Calculated properties

Calculations on the Fe–H complex (Fe_Ga–H_i) in beta-gallium sesquioxide (space group C2/m) (charge +1, at a 6-fold site of Ga, Cs symmetry, local vibrational mode: the 2nd highest of 3, a bend or wag of H across its bond to O) with r²SCAN yield a kinetic energy distribution (KED) fraction for the H atom in the defect of 0.96 and a fractional contribution to the kinetic energy of the mode from one oxygen atom located 1.06 Å from the defect hydrogen of 0.03.
With r²SCAN, we obtain for B on Si's site next to interstitial F in 4H-SiC (space group P63mc) (4H polytype, charge 0, Cs symmetry, local vibrational mode: the 4th highest of 4, in a phonon gap) (remark: the structure may be metastable in r2SCAN) a kinetic energy distribution (KED) fraction for the B atom in the defect of 0.36, a higher of the kinetic energy distribution (KED) fractions for the 2 carbon atoms 1.71 Å from the defect's boron of 0.15, a mode KE fraction on one C at 1.71 Å from defect B (lower of 2 values) of 0.11, a kinetic energy distribution (KED) fraction for the F atom in the defect of 0.08, a squared amplitude of the normalized mass-weighted eigenvector on a C atom 1.66 Å from the defect B of 0.07 and an inclination to the c axis of the motion of the boron atom in the defect of 13 deg.
Calculations on the C–H complex (C_Si–H_i) in β-trisilicon tetranitride (charge -3, C1 symmetry, local vibrational mode: the 2nd highest of 3 found about its light atoms, a bend or wag of H across its bond to C) with r²SCAN (remark: further local modes may be missing) yield a kinetic energy distribution (KED) fraction for the H atom in the defect of 0.91, a fractional contribution to the kinetic energy of the mode from one nitrogen atom located 1.51 Å from the defect carbon of 0.04, a fractional contribution to the kinetic energy of the mode from one nitrogen atom located 1.53 Å from the defect carbon of 0.03 and an inclination to the c axis of the motion of the hydrogen atom in the defect of 82 deg.
With r²SCAN, we obtain for the N–Te complex (N_Si–Te_Si) in diamond cubic elemental silicon (charge +1, C3v symmetry, local vibrational mode: the only one, 2-fold degenerate) a kinetic energy distribution (KED) fraction for the N atom in the defect of 0.79, a higher of the kinetic energy distribution (KED) fractions for the 2 silicon atoms 1.83 Å from the defect's nitrogen of 0.07, a mode KE fraction on one Si at 1.83 Å from defect N (lower of 2 values) of 0.07 and a squared amplitude of the normalized mass-weighted eigenvector on a Si atom 1.84 Å from the defect N of 0.07.
Calculations on Al on Ga's site next to interstitial H in wurtzite GaN (space group P63mc) (charge -1, Cs symmetry, local vibrational mode: the 5th highest of 6, in a phonon gap) with r²SCAN yield a kinetic energy distribution (KED) fraction for the Al atom in the defect of 0.48, a fractional contribution to the mode's kinetic energy from the larger contributor of 2 nitrogen atoms 1.92 Å from the defect's aluminum of 0.10, a normalised kinetic energy distribution (KED) weight of the Ga atom contributing more to the mode out of 2 nearby of 0.07, a mode kinetic energy fraction on the smaller contributor of 2 nearby Ga atoms of 0.07, a squared amplitude of the normalized mass-weighted eigenvector on a Ga atom 1.84 Å from the defect H of 0.04 and a fractional contribution to the mode's kinetic energy from the smaller contributor of 2 nitrogen atoms 1.92 Å from the defect's aluminum of 0.02.
With r²SCAN, we obtain for the C–C complex (C_Al–C_Al) in sapphire (aluminum(III) oxide) (charge +2, Ci symmetry, local vibrational mode: the 5th highest of 6, mostly of atoms other than the defect's C and C) a fractional contribution to the mode's kinetic energy from the larger contributor of 2 oxygen atoms 1.32 Å from the defect's carbon of 0.17, a fractional contribution to the mode's kinetic energy from the smaller contributor of 2 oxygen atoms 1.32 Å from the defect's carbon of 0.17, a fractional contribution to the mode's kinetic energy from the larger contributor of 2 oxygen atoms 1.31 Å from the defect's carbon of 0.16, a fractional contribution to the mode's kinetic energy from the smaller contributor of 2 oxygen atoms 1.31 Å from the defect's carbon of 0.16, a fractional contribution to the mode's kinetic energy from the larger contributor of 2 oxygen atoms 1.27 Å from the defect's carbon of 0.15 and a fractional contribution to the mode's kinetic energy from the smaller contributor of 2 oxygen atoms 1.27 Å from the defect's carbon of 0.15.
Calculations on the C–Ge complex (C_Si–Ge_Si) in α-quartz silicon(IV) oxide (space group P3221) (charge 0, C1 symmetry, local vibrational mode: the 5th highest of 5, in a phonon gap) with r²SCAN (remark: may lie within the host's longitudinal optical band) yield a fractional contribution to the kinetic energy of the mode from one oxygen atom located 1.38 Å from the defect carbon of 0.25, a fractional contribution to the kinetic energy of the mode from one oxygen atom located 1.39 Å from the defect carbon of 0.21, a normalised kinetic energy distribution (KED) weight of the Si atom contributing more to the mode out of 2 nearby of 0.16, a kinetic energy distribution (KED) fraction for the C atom in the defect of 0.14, a mode kinetic energy fraction on the smaller contributor of 2 nearby Si atoms of 0.11 and a fractional contribution to the mode's kinetic energy from the larger contributor of 2 oxygen atoms 1.40 Å from the defect's carbon of 0.05.
With r²SCAN, we obtain for the C–Nb complex (C_O–Nb_Hf) in baddeleyite-type hafnium(IV) oxide (charge +3, at a 3-fold site of O, C1 symmetry, local vibrational mode: the only one) (remark: the structure may be metastable in r2SCAN) a kinetic energy distribution (KED) fraction for the C atom in the defect of 0.81, a fractional contribution to the kinetic energy of the mode from one oxygen atom located 1.49 Å from the defect carbon of 0.07, a fractional contribution to the kinetic energy of the mode from one oxygen atom located 1.50 Å from the defect carbon of 0.06 and a squared amplitude of the normalized mass-weighted eigenvector on a Nb atom 2.02 Å from the defect C of 0.03.